Calculated properties

Boltzmann equation in r2SCAN+U run on BaCr2VO6 (space group Cmc2_1, no. 36), temperature: 300 finished: mean relative phonon linewidth at 300 K (r2SCAN+U) = 1.3 %, coherence fraction κC/κL at 300 K (r2SCAN+U, BTE) = 4.35 %